Relaxed structures from a DFT study of N on O's site near the interface of amorphous HfO2 on amorphous InGa3Zn2O8

They can include metastable forms and reference structures, such as a clean host or a free molecule. Learned potentials proposed many of the starting structures, and made any amorphous part.

A periodic cell (Ga30Hf40In10NO159Zn20, charge +3, net moment 2 μB), relaxed in r2SCAN:
260
Lattice="11 0 0 0 11 0 0 0 25.96" pbc="T T T"
O 6.382 8.355 0.006
Ga 0.882 4.884 0.188
O 0.644 1.383 0.365
Ga 1.887 9.327 0.546
O 4.426 10.928 0.63
O 4.567 5.724 0.726
O 0.644 7.991 0.763
O 10.317 5.822 0.921
O 3.524 8.443 0.908
Zn 4.893 1.831 0.952
In 9.707 2.426 0.998
O 7.734 9.944 1.355
O 1.904 5.577 1.633
O 7.26 5.839 1.691
Zn 7.347 0.83 1.792
Zn 7.171 7.942 1.797
In 9.833 9.8 1.829
O 1.074 10.357 1.874
O 3.244 1.96 2.049
Ga 1.458 1.307 2.096
O 6.285 2.596 2.143
Zn 5.818 4.536 2.057
Ga 4.623 9.761 2.101
Zn 2.762 3.836 2.27
Ga 0.559 6.801 2.269
O 9.136 7.748 2.304
O 9.428 0.858 2.409
O 0.857 3.147 2.434
In 3.546 6.796 2.441
O 8.933 3.672 2.473
Ga 8.978 5.54 2.531
O 5.376 8.083 2.813
O 5.835 0.051 3.016
O 1.765 7.859 3.183
O 4.221 4.758 3.251
O 3.402 10.179 3.41
O 10.677 5.772 3.536
Zn 7.636 2.865 3.639
Zn 4.12 1.03 3.651
Ga 1.559 9.699 3.66
O 10.374 9.61 3.948
O 1.229 0.764 3.984
Ga 0.427 4.132 3.96
O 8.243 5.985 4.276
In 10.132 0.778 4.427
In 9.139 7.894 4.471
Ga 6.779 10.626 4.521
O 3.788 6.903 4.663
Ga 5.631 7.819 4.686
O 7.219 8.878 4.686
O 8.044 0.992 4.847
O 10.348 2.956 4.904
Ga 3.708 5.003 5.038
O 3.703 2.082 5.147
O 1.882 4.62 5.065
O 6.756 3.508 5.183
O 1.782 9.398 5.507
Ga 7.381 5.15 5.659
O 6.075 6.424 5.777
Ga 2.943 8.061 5.829
In 1.998 1.206 5.941
O 5.869 0.273 6.003
Zn 5.123 2.808 6.199
O 4.704 8.711 6.308
O 10.877 0.165 6.394
O 9.815 7.799 6.432
Ga 7.437 1.292 6.648
Zn 0.18 9.137 6.554
Ga 10.422 3.333 6.685
O 4.229 4.492 6.734
Zn 1.742 5.112 7.025
O 1.047 2.563 7.226
O 10.812 5.021 7.213
O 2.204 7.143 7.206
Ga 4.794 10.373 7.18
O 3.102 0.06 7.341
O 9.055 2.274 7.378
O 8.162 5.189 7.356
Zn 5.739 7.223 7.444
Ga 9.598 6.366 7.549
O 8.184 10.719 7.532
O 6.348 2.344 7.66
Ga 9.817 0.525 7.825
O 0.633 9.384 8.486
O 7.106 7.839 8.625
Ga 4.346 4.468 8.7
O 2.483 5.001 8.825
Ga 7.376 9.616 8.804
Ga 2.219 10.289 8.76
In 7.761 3.537 8.859
O 4.617 6.534 8.865
Ga 2.933 7.201 8.911
O 5.668 10.467 8.858
Zn 0.836 2.077 9.017
O 4.094 2.678 9.21
O 10.015 6.972 9.294
O 3.461 9.059 9.331
O 10.277 0.894 9.519
Zn 5.66 1.523 9.452
O 6.103 4.617 9.499
Ga 0.295 8.206 9.846
O 1.917 0.64 9.921
O 7.509 1.776 10.077
O 1.68 7.016 10.249
O 9.165 4.126 10.302
In 6.269 6.567 10.274
O 8.535 9.842 10.265
O 0.98 3.17 10.541
Ga 1.587 5.025 10.484
Ga 8.797 0.675 10.694
Ga 9.489 5.865 10.733
Ga 4.619 9.875 10.663
In 3.02 2.227 10.925
O 4.697 0.737 11.159
O 8.108 6.88 11.348
O 6.121 8.828 11.258
Zn 0.711 0.175 11.425
O 3.123 4.369 11.36
O 0.49 9.208 11.428
O 0.073 5.446 11.626
Ga 7.97 8.719 11.662
In 10.342 3.15 11.904
O 5.245 6.408 12.062
O 10.009 0.999 12.161
O 3.616 9.251 12.151
O 7.488 0.157 12.329
O 2.108 1.077 12.598
Ga 3.826 5.45 12.573
Ga 1.268 8.142 12.716
Zn 5.302 1.592 12.793
Zn 5.12 8.158 12.874
O 2.358 6.648 12.998
N 7.07 0.989 13.141
O 8.623 9.051 13.288
O 1.058 3.605 13.382
O 9.355 4.279 13.416
O 4.275 2.941 13.548
O 10.771 7.358 13.505
Zn 3.009 10.43 13.452
Zn 9.574 10.662 13.735
Hf 0.131 5.401 13.78
Hf 2.354 2.334 14.229
O 4.161 5.486 14.414
O 1.991 8.819 14.393
Zn 9.225 7.758 14.607
O 4.885 8.199 14.809
O 3.311 0.518 14.964
Hf 3.084 7.109 14.952
O 0.274 10.658 14.966
O 6.66 2.739 15.15
Hf 5.08 3.973 15.347
Hf 8.389 4.176 15.271
O 1.488 5.786 15.316
O 9.141 2.337 15.492
O 9.83 5.671 15.474
O 8.744 10.862 15.504
O 6.718 5.317 15.621
O 5.905 10.791 15.631
O 1.056 2.109 15.756
O 3.274 3.16 15.938
O 7.947 8.002 16.041
Hf 7.41 1.139 16.165
Hf 10.429 1.015 16.27
Hf 6.131 8.837 16.306
Hf 1.128 9.402 16.308
O 10.733 7.913 16.605
Hf 4.182 0.4 16.725
O 2.605 7.878 16.755
Hf 0.312 5.925 16.956
O 10.862 3.947 17.189
Hf 1.782 3.08 17.42
O 5.225 4.117 17.354
O 8.204 4.13 17.404
O 5.45 7.25 17.517
O 10.503 10.249 17.477
O 2.366 10.534 17.532
O 5.895 1.289 17.684
Hf 9.028 8.53 17.74
O 4.771 9.71 17.686
Hf 6.714 5.596 17.778
O 8.834 1.337 17.875
O 2.059 5.06 17.878
O 7.44 9.808 17.971
O 0.318 1.665 18.184
O 3.328 1.855 18.2
Hf 3.676 8.029 18.498
Hf 9.636 3.187 18.581
O 8.237 6.84 18.608
O 10.794 6.045 18.91
Hf 5.276 2.917 18.981
O 1.715 7.77 19.2
Hf 10.118 0.14 19.3
Hf 6.598 0.093 19.468
O 10.004 8.8 19.547
Hf 2.841 0.343 19.572
O 6.136 4.793 19.576
O 3.8 6.348 19.607
O 7.022 2.209 19.842
Hf 1.695 5.704 19.838
O 0.918 3.789 20.01
O 8.904 4.38 20.02
O 3.583 9.477 20.034
O 4.774 0.972 20.108
O 0.94 10.696 20.098
O 8.387 10.891 20.343
O 9.957 1.927 20.38
Hf 9.393 6.34 20.365
O 4.141 3.459 20.523
Hf 0.792 8.733 20.704
O 6.229 9.783 21.026
O 2.375 1.594 21.123
Hf 4.652 5.344 21.235
O 0.265 6.778 21.323
Hf 0.576 2.413 21.433
Hf 7.64 3.43 21.384
O 8.169 7.646 21.364
O 2.575 5.621 21.699
Hf 4.436 9.06 21.919
Hf 8.172 9.595 21.924
O 5.313 7.199 21.999
O 10.315 9.563 22.003
Hf 4.217 2.061 22.117
O 6.508 4.903 22.09
O 2.331 8.445 22.1
O 8.96 5.401 22.265
O 6.22 2.197 22.496
O 4.195 10.983 22.527
O 4.164 4.023 22.95
Hf 7.242 6.646 22.932
O 8.698 2.792 22.977
O 0.465 3.545 23.056
Hf 1.679 6.763 23.11
O 0.471 0.979 23.217
O 7.263 8.663 23.546
O 8.724 10.755 23.573
Hf 10.735 10.215 23.838
Hf 9.643 4.407 23.904
O 0.355 8.23 23.955
O 4.328 8.933 24.034
O 3.197 1.742 24.053
Hf 7.138 2.159 24.397
O 3.164 6.382 24.393
O 0.346 5.802 24.479
O 5.862 5.965 24.489
O 6.098 0.296 24.613
Hf 1.278 2.228 24.633
O 8.625 6.396 24.58
Hf 3.945 10.867 24.576
Hf 4.183 4.494 24.853
O 1.942 10.296 24.953
O 8.098 3.843 25.154
Hf 7.528 9.984 25.207
O 5.469 2.993 25.38
Hf 10.232 7.367 25.395
Hf 4.714 7.468 25.375
O 10.719 3.509 25.492
O 2.365 3.844 25.531
O 9.65 9.395 25.555
Zn 7.279 5.454 25.799
O 8.204 1.194 25.882

A periodic cell (Ga30Hf40In10NO159Zn20, charge +1), relaxed in r2SCAN:
260
Lattice="11 0 0 0 11 0 0 0 25.96" pbc="T T T"
O 6.365 8.35 0.015
Ga 0.861 4.874 0.226
O 0.633 1.408 0.389
Ga 1.868 9.33 0.553
O 4.379 10.95 0.625
O 4.544 5.728 0.73
O 0.652 7.971 0.728
O 10.293 5.816 0.933
O 3.509 8.456 0.899
Zn 4.87 1.848 0.972
In 9.661 2.442 0.985
O 7.714 9.957 1.351
O 1.893 5.602 1.64
O 7.242 5.852 1.708
Zn 7.319 0.846 1.766
Zn 7.168 7.957 1.814
In 9.819 9.84 1.824
O 1.054 10.374 1.856
Ga 1.447 1.348 2.112
O 3.237 1.986 2.063
O 6.293 2.617 2.102
Ga 4.601 9.782 2.09
Zn 5.818 4.552 2.159
Zn 2.769 3.862 2.327
Ga 0.539 6.829 2.264
O 9.152 7.779 2.272
O 9.405 0.89 2.397
O 0.871 3.204 2.451
O 8.924 3.69 2.465
Ga 8.973 5.553 2.542
In 3.519 6.828 2.455
O 5.358 8.112 2.791
O 5.805 0.081 2.975
O 1.732 7.906 3.154
O 4.196 4.813 3.287
O 3.378 10.188 3.396
O 10.669 5.807 3.536
Zn 7.656 2.834 3.626
Zn 4.07 1.02 3.692
Ga 1.517 9.738 3.661
O 10.367 9.665 3.917
O 1.22 0.802 3.966
Ga 0.449 4.189 3.993
O 8.244 6.042 4.256
In 10.132 0.838 4.429
In 9.165 7.937 4.464
Ga 6.791 10.669 4.463
O 3.745 6.981 4.648
O 7.23 8.921 4.605
Ga 5.618 7.891 4.667
O 8.034 1.054 4.793
O 10.361 3.014 4.904
O 6.639 3.594 5.015
O 3.623 2.115 5.141
O 1.861 4.739 5.117
Ga 3.69 5.106 5.092
O 1.769 9.453 5.495
Ga 7.33 5.168 5.583
O 6.026 6.447 5.684
Ga 2.965 8.157 5.839
O 5.83 0.351 5.881
In 1.942 1.252 5.998
Zn 5.096 2.837 6.128
O 4.738 8.77 6.256
O 10.908 0.22 6.364
O 9.866 7.869 6.39
Ga 7.413 1.282 6.639
Zn 0.223 9.181 6.636
Ga 10.384 3.46 6.693
O 4.306 4.546 6.718
Zn 1.58 5.325 7.071
Ga 4.825 10.441 7.116
O 1.002 2.664 7.239
O 10.661 5.18 7.19
O 2.249 7.263 7.234
O 3.114 0.08 7.348
O 9.021 2.329 7.274
O 8.076 5.179 7.278
Zn 5.849 7.195 7.411
O 8.205 10.723 7.413
O 6.32 2.394 7.565
Ga 9.325 6.574 7.593
Ga 9.789 0.597 7.762
O 7.518 7.727 8.194
O 0.732 9.441 8.521
Ga 4.339 4.5 8.657
Ga 7.465 9.5 8.736
O 5.789 10.482 8.68
In 7.757 3.577 8.789
O 2.511 5.092 8.78
O 4.688 6.646 8.83
Ga 2.29 10.379 8.85
Ga 2.995 7.31 8.941
Zn 0.824 2.141 9.041
O 4.108 2.722 9.168
O 10.109 7.015 9.271
O 10.277 0.98 9.412
Zn 5.705 1.535 9.403
O 6.093 4.654 9.478
O 3.488 9.141 9.476
O 7.58 1.806 9.887
Ga 0.305 8.297 9.882
O 1.9 0.729 9.971
O 8.841 9.704 10.034
O 9.16 4.234 10.233
O 1.71 7.068 10.238
In 6.318 6.558 10.28
O 1.06 3.267 10.544
Ga 1.643 5.098 10.468
O 6.306 8.725 10.504
Ga 8.804 0.662 10.649
Ga 9.536 5.953 10.693
Ga 4.824 9.886 10.658
In 3.11 2.256 10.928
O 4.73 0.762 11.015
O 3.224 4.479 11.32
O 8.169 6.971 11.301
Zn 0.698 0.248 11.52
Ga 7.915 8.896 11.502
O 0.555 9.248 11.499
O 0.09 5.496 11.637
O 7.479 10.833 11.726
In 10.294 3.197 11.77
O 10.065 1.17 11.98
O 5.339 6.557 12.115
O 4.335 9.356 12.385
Ga 3.85 5.64 12.502
O 2.227 0.988 12.626
Zn 5.556 1.437 12.775
N 7.253 0.738 12.908
Ga 1.107 8.194 12.883
O 2.298 6.708 13.002
Zn 5.663 8.161 13.176
O 1.192 3.657 13.406
O 9.426 4.238 13.429
O 7.662 8.645 13.384
O 4.377 2.764 13.531
Zn 3.247 10.402 13.461
O 10.595 7.384 13.558
Hf 0.17 5.373 13.756
Zn 7.851 10.47 14.109
Hf 2.418 2.285 14.188
O 4.179 5.449 14.345
O 2.067 8.815 14.414
Zn 8.958 7.599 14.51
Hf 3.132 7.091 14.943
O 4.937 8.116 15.022
O 3.348 0.454 15.061
O 0.414 10.584 15.138
O 6.705 2.628 15.188
Hf 5.115 3.897 15.252
Hf 8.453 4.057 15.265
O 1.501 5.823 15.324
O 9.156 2.198 15.512
O 9.842 5.609 15.48
O 6.782 5.226 15.575
O 1.079 2.071 15.712
O 5.988 10.707 15.761
O 8.731 10.668 15.772
O 3.302 3.176 15.892
O 7.94 7.902 16.125
Hf 10.495 0.903 16.263
Hf 7.47 1.135 16.34
Hf 1.181 9.332 16.395
Hf 6.159 8.761 16.497
O 10.774 7.86 16.679
Hf 4.222 0.334 16.783
O 2.7 7.823 16.784
Hf 0.309 5.877 16.941
O 10.896 3.883 17.146
Hf 1.816 3.029 17.34
O 5.286 4.037 17.299
O 8.263 4.054 17.415
O 10.564 10.197 17.588
O 2.438 10.451 17.63
O 5.913 1.257 17.749
O 5.474 7.18 17.657
Hf 6.761 5.516 17.754
Hf 9.088 8.507 17.75
O 2.056 4.993 17.908
O 4.852 9.694 17.881
O 8.901 1.334 17.961
O 7.484 9.755 18.094
O 0.404 1.626 18.211
O 3.352 1.827 18.176
Hf 9.75 3.199 18.633
O 8.258 6.791 18.607
Hf 3.676 7.999 18.553
O 10.773 5.965 18.906
Hf 5.258 2.899 18.977
O 1.688 7.724 19.2
Hf 10.082 0.123 19.348
Hf 6.541 0.031 19.524
Hf 2.794 0.331 19.582
O 6.127 4.752 19.556
O 3.766 6.317 19.649
O 9.989 8.704 19.605
Hf 1.661 5.658 19.843
O 6.966 2.158 19.887
O 8.877 4.359 20.037
O 4.718 0.941 20.139
O 0.776 3.789 20.054
O 3.485 9.451 20.107
O 0.908 10.679 20.154
O 9.936 1.9 20.416
Hf 9.378 6.334 20.362
O 8.35 10.871 20.394
O 4.118 3.444 20.524
Hf 0.802 8.705 20.714
O 2.338 1.615 21.133
O 6.187 9.744 21.081
Hf 4.621 5.318 21.255
O 0.252 6.752 21.327
Hf 7.615 3.401 21.371
O 8.123 7.616 21.365
Hf 0.539 2.392 21.478
O 2.534 5.567 21.715
Hf 8.164 9.556 21.94
O 5.276 7.173 22.026
Hf 4.391 9.034 21.959
O 10.303 9.541 22.012
Hf 4.186 2.045 22.119
O 6.492 4.882 22.081
O 2.301 8.4 22.152
O 8.95 5.405 22.283
O 6.186 2.177 22.511
O 4.149 10.97 22.541
Hf 7.223 6.618 22.942
O 8.669 2.788 22.983
O 4.146 4.008 22.962
O 0.442 3.545 23.086
Hf 1.637 6.716 23.123
O 0.436 0.976 23.241
O 7.261 8.63 23.568
O 8.709 10.729 23.577
Hf 10.722 10.191 23.847
Hf 9.613 4.405 23.919
O 0.305 8.198 23.954
O 3.165 1.738 24.06
O 4.306 8.929 24.059
Hf 7.103 2.15 24.397
O 3.148 6.373 24.392
O 0.314 5.787 24.506
O 5.845 5.944 24.498
O 6.075 0.279 24.615
O 8.595 6.367 24.601
Hf 3.909 10.864 24.586
Hf 1.255 2.233 24.652
Hf 4.161 4.49 24.867
O 1.902 10.286 24.945
O 8.076 3.822 25.176
Hf 7.509 9.975 25.21
O 5.44 2.98 25.368
Hf 10.197 7.359 25.417
Hf 4.699 7.453 25.393
O 10.694 3.511 25.505
O 2.34 3.847 25.536
O 9.638 9.397 25.564
Zn 7.244 5.426 25.828
O 8.189 1.179 25.862

A periodic cell (Ga30Hf40In10NO159Zn20, charge +5), relaxed in r2SCAN:
260
Lattice="11 0 0 0 11 0 0 0 25.96" pbc="T T T"
Ga 0.878 4.844 0.225
O 0.642 1.386 0.408
Ga 1.869 9.342 0.565
O 4.423 10.913 0.623
O 4.563 5.691 0.731
O 10.338 5.827 0.938
O 0.522 8.097 0.853
O 3.495 8.428 0.893
Zn 4.911 1.809 0.977
In 9.67 2.416 0.992
O 7.775 9.901 1.335
O 1.91 5.603 1.628
O 7.248 5.824 1.713
Zn 7.368 0.781 1.805
Zn 7.157 7.928 1.776
In 9.866 9.746 1.826
O 1.118 10.389 1.912
Ga 1.474 1.329 2.125
O 3.266 1.962 2.074
Zn 5.799 4.535 2.063
Ga 4.616 9.767 2.107
O 6.284 2.606 2.177
Zn 2.788 3.845 2.285
Ga 0.563 6.81 2.29
O 9.432 0.831 2.379
O 9.084 7.704 2.363
O 0.892 3.18 2.451
O 8.937 3.675 2.484
In 3.543 6.802 2.45
Ga 8.97 5.551 2.563
O 5.364 8.079 2.804
O 5.853 0.044 3.006
O 1.779 7.872 3.191
O 4.217 4.776 3.29
O 3.432 10.181 3.456
Zn 7.629 2.871 3.645
O 10.678 5.788 3.556
Zn 4.125 1.04 3.688
Ga 1.581 9.713 3.681
O 1.234 0.789 4.011
Ga 0.431 4.152 3.972
O 10.36 9.606 3.956
O 8.254 5.926 4.344
In 10.135 0.772 4.399
In 9.093 7.894 4.499
Ga 6.769 10.646 4.546
O 3.767 6.918 4.688
Ga 5.6 7.823 4.676
O 7.176 8.893 4.739
O 8.056 1.002 4.798
O 10.358 2.962 4.908
O 1.855 4.639 5.133
Ga 3.671 5.024 5.071
O 3.675 2.147 5.151
O 6.879 3.375 5.364
O 1.745 9.407 5.53
Ga 7.359 5.135 5.721
O 6.05 6.415 5.766
Ga 2.91 8.075 5.84
O 5.826 0.416 5.962
In 1.944 1.327 5.954
Zn 5.05 2.805 6.29
O 4.681 8.759 6.285
O 10.853 0.239 6.415
Ga 7.421 1.545 6.52
O 9.743 7.872 6.467
Zn 0.128 9.195 6.555
Ga 10.387 3.417 6.669
O 4.245 4.521 6.763
Zn 1.678 5.175 7.09
Ga 4.745 10.445 7.093
O 10.741 5.104 7.214
O 2.18 7.171 7.233
O 3.06 0.145 7.329
O 0.999 2.662 7.265
O 8.997 2.403 7.386
Zn 5.749 7.302 7.406
O 8.069 5.279 7.455
O 8.108 10.867 7.494
Ga 9.534 6.447 7.59
Ga 9.742 0.625 7.792
O 6.357 2.375 7.788
O 0.56 9.447 8.5
O 7.122 7.927 8.599
Ga 4.31 4.529 8.707
Ga 7.326 9.72 8.714
Ga 2.149 10.359 8.723
O 4.628 6.61 8.829
O 5.604 10.498 8.777
In 7.684 3.639 8.922
O 2.479 5.087 8.906
Ga 2.922 7.242 8.93
Zn 0.711 2.2 9.048
O 4.019 2.724 9.158
Zn 5.513 1.467 9.322
O 9.999 7.028 9.328
O 3.383 9.124 9.312
O 10.089 1.082 9.508
O 6.011 4.639 9.629
O 1.766 0.694 9.899
Ga 0.297 8.254 9.866
In 6.269 6.656 10.223
O 1.69 7.097 10.3
O 8.335 10.042 10.286
O 9.079 4.182 10.364
O 7.228 1.878 10.621
O 0.936 3.25 10.581
Ga 1.625 5.12 10.604
Ga 8.72 0.812 10.721
Ga 4.515 9.878 10.652
Ga 9.466 5.932 10.765
In 2.96 2.216 10.858
O 4.622 0.732 11.075
O 6.016 8.845 11.246
O 8.094 6.994 11.353
Zn 0.65 0.22 11.463
O 3.069 4.305 11.494
O 0.419 9.274 11.453
O 0.048 5.523 11.648
Ga 7.874 8.819 11.613
In 10.336 3.256 11.968
O 5.268 6.352 12.005
Zn 5.878 1.946 12.075
O 3.496 9.207 12.132
O 9.89 1.076 12.194
O 2.102 1.1 12.601
Ga 4.369 4.916 12.557
Ga 1.288 8.258 12.735
Zn 5.011 8.081 12.814
O 2.146 6.646 13.063
O 4.8 3.132 13.215
O 8.443 9.352 13.22
O 1.027 3.633 13.425
O 9.391 4.434 13.438
Zn 3.099 10.488 13.436
O 6.665 0.611 13.531
O 10.733 7.523 13.596
Hf 0.242 5.549 13.801
Zn 9.564 10.823 13.771
N 5.979 10.752 14.035
Hf 2.436 2.434 14.118
O 4.291 5.466 14.36
O 2.076 8.892 14.421
Zn 9.148 8.003 14.458
Hf 3.091 7.019 14.832
O 4.928 8.13 14.775
O 3.591 0.652 14.85
O 0.245 10.633 14.975
O 6.877 2.774 15.124
Hf 5.308 4.002 15.322
Hf 8.609 4.274 15.334
O 1.637 5.645 15.349
O 6.142 10.71 15.361
O 9.346 2.404 15.469
O 10.044 5.698 15.546
O 1.264 1.998 15.643
O 8.79 10.979 15.56
O 3.422 3.245 15.746
O 6.861 5.345 15.699
O 8.038 8.024 15.978
Hf 10.583 1.072 16.307
Hf 7.636 1.329 16.294
Hf 6.128 8.54 16.339
Hf 1.123 9.345 16.262
Hf 4.13 0.353 16.698
O 2.563 7.74 16.709
O 10.784 7.898 16.707
Hf 0.524 5.987 17.006
O 0.094 3.919 17.061
Hf 1.964 3.118 17.251
O 5.377 3.952 17.326
O 2.35 10.532 17.431
O 8.409 4.155 17.459
O 5.47 7.085 17.542
O 4.731 9.586 17.46
O 10.491 10.258 17.529
O 5.91 1.127 17.555
Hf 9.052 8.497 17.76
O 9.027 1.49 17.877
Hf 6.844 5.442 17.883
O 7.371 9.699 17.922
O 2.214 4.996 17.975
O 3.385 1.812 18.077
O 0.558 1.698 18.207
Hf 3.637 7.905 18.468
O 8.214 6.814 18.585
Hf 10.021 3.489 18.739
O 10.719 5.677 18.881
Hf 5.248 2.785 18.974
O 1.655 7.581 19.108
Hf 10.109 0.288 19.265
Hf 6.553 10.953 19.429
Hf 2.741 0.339 19.506
O 6.151 4.615 19.623
O 10.045 8.421 19.555
O 3.836 6.329 19.68
O 6.963 2.023 19.799
Hf 1.729 5.6 19.925
O 3.477 9.421 19.922
O 4.701 0.853 19.992
O 0.816 3.757 20.107
O 8.832 4.415 20.096
O 0.874 10.627 20.06
O 8.419 10.749 20.214
O 9.943 1.985 20.39
Hf 9.412 6.388 20.404
O 4.12 3.384 20.508
Hf 0.807 8.661 20.643
O 6.199 9.735 21.007
O 2.336 1.551 21.093
Hf 7.585 3.312 21.297
Hf 4.703 5.271 21.282
O 0.333 6.689 21.286
O 8.074 7.625 21.318
Hf 0.547 2.329 21.543
O 2.61 5.526 21.744
Hf 4.385 8.99 21.896
Hf 8.161 9.555 21.907
O 5.302 7.145 22.019
O 2.337 8.364 22.047
O 10.314 9.448 21.972
Hf 4.185 2.002 22.12
O 6.588 4.854 22.098
O 9.081 5.558 22.345
O 6.193 2.119 22.454
O 4.154 10.924 22.491
O 8.69 2.81 22.909
O 4.213 3.964 22.957
Hf 7.268 6.62 22.962
O 0.491 3.516 23.104
Hf 1.682 6.703 23.125
O 0.456 0.946 23.229
O 7.295 8.635 23.541
O 8.732 10.743 23.514
Hf 10.733 10.149 23.808
Hf 9.644 4.387 23.893
O 3.193 1.701 24.033
O 0.408 8.189 23.968
O 4.309 8.887 24
Hf 7.123 2.132 24.37
O 3.166 6.333 24.396
O 0.355 5.769 24.498
O 5.863 5.933 24.499
O 6.089 0.26 24.572
Hf 3.953 10.823 24.564
Hf 1.286 2.191 24.683
O 8.602 6.39 24.657
Hf 4.193 4.459 24.868
O 1.929 10.293 24.957
O 8.095 3.808 25.128
Hf 7.538 9.966 25.194
O 5.475 2.949 25.379
Hf 10.242 7.329 25.395
Hf 4.704 7.44 25.377
O 10.708 3.491 25.505
O 9.64 9.367 25.487
O 2.371 3.804 25.553
Zn 7.279 5.404 25.826
O 8.171 1.168 25.863
O 6.348 8.37 25.952
